DFT results

Within DFT-PBEsol, hexagonal Zr3Cu3AuPb2 [P-62m] (remark: doubtful: the cell and its end members may not have kept one structure) is found to have an energy relative to the composition-weighted average of Zr3Cu4Pb2 and Zr3Au4Pb2 in their P-62m forms of -36.63 meV atom⁻¹.